AlAu5Ag [No. 123] by r2SCAN -> interband imaginary permittivity ε″ at 3 eV 5.8, interband imaginary permittivity ε″ at 5 eV 4.2
SrYGa3 [Cmcm] by r2SCAN -> N_4d(E_F) of Sr in states/(eV·Sr atom) 0.42, N_4d(E_F) of Y in states/(eV·Y atom) 0.83, N_4s(E_F) of Ga in states/(eV·Ga atom) 0.008, N_4p(E_F) of Ga in states/(eV·Ga atom) 0.42
PuO6S [No. 14] by r2SCAN shifted to the HSE06 gap -> zero-frequency electronic refractive index 1.77, ε_∞ 3.15, refractive index n (λ = 589 nm) 1.84, long-wavelength refractive-index anisotropy 0.070, Δn(589 nm) 0.044, V_d 13
EuCaTe2 [No. 166] by r2SCAN+rVV10 -> calculated energy gap 0.0 eV
Pt3Y8Te4S [No. 166] by r2SCAN+rVV10 -> interband imaginary permittivity ε″ at 0.5 eV 56, interband imaginary permittivity ε″ at 0.75 eV 24, interband imaginary permittivity ε″ at 1 eV 12, interband imaginary permittivity ε″ at 1.25 eV 9.8, interband imaginary permittivity ε″ at 1.5 eV 6.1, interband imaginary permittivity ε″ at 2 eV 3.5
SnPt6La2B [No. 166] by r2SCAN -> N_5d(E_F) of La in states/(eV·La atom) 0.49, N_4f(E_F) of La in states/(eV·La atom) 0.074, N_5d(E_F) of Pt in states/(eV·Pt atom) 0.33, N_5s(E_F) of Sn in states/(eV·Sn atom) 0.024, N_5p(E_F) of Sn in states/(eV·Sn atom) 0.86, N_2p(E_F) of B in states/(eV·B atom) 0.20
RbGe2Br5 [No. 63] by r2SCAN+rVV10 -> Ge quadrupolar coupling magnitude 13.5 MHz, max. NQR freq. (Ge) 2.18 MHz
AlSc2 [No. 139] by r2SCAN -> hyperbolic bandwidth 0.00 eV, average interband contribution to Im(ε) in the 800–2500 nm range 36
InCuSr2 [No. 38] by r2SCAN -> bare intraband plasma frequency ħω_p 3.76 eV, minimum unscreened plasma energy over polarizations 2.09 eV, lowest plasmon frequency 9.73 eV, Q_LSP (−ε′/ε″) at 633 nm 0.79, α_s (opaque sample) 39 %, visible light transmittance of a 10 nm film 48 %
CuAgBa2Te2F2 [No. 115] by r2SCAN -> in-plane (ab) hole effective mass 0.52 mₑ
La10Ge3Te3 [No. 189] by r2SCAN -> cell volume per atom 31 Å³ per atom
WP4O12 [No. 15] by r2SCAN+U shifted to the HSE06 gap -> zero-frequency electronic refractive index 1.73, ε_∞ 3.01, refractive index n (λ = 589 nm) 1.77, long-wavelength refractive-index anisotropy 0.089, Δn(589 nm) 0.123, direct-transition absorption onset at α = 1 × 10⁴ cm⁻¹ 3.07 eV
Ta2Zr [No. 227] by r2SCAN -> Bader volume averaged over Zr sites 16.5 Å³, Bader volume averaged over Ta sites 22.1 Å³
AlCuI2Br2 [No. 5] by r2SCAN+rVV10 -> average electron effective mass 0.38 mₑ
In3Ag4Ca2 [No. 164] by r2SCAN -> main component V_zz of the EFG tensor at Ca 0.20 ×10²¹ V/m², Ca quadrupolar asymmetry parameter η_Q 0.00, Ca quadrupolar coupling magnitude 0.196 MHz, max. NQR freq. (Ca) 0.042 MHz
ZrLiSbS4 [No. 74] by r2SCAN -> Zr 4d orbital occupancy per atom 2.6, Sb 5s orbital occupancy per atom 1.9, occupied Sb 5s band centre relative to the VBM -8.30 eV, Sb 5p orbital occupancy per atom 2.2, S 3p orbital occupancy per atom 4.7, occupied S 3p band centre relative to the VBM -3.21 eV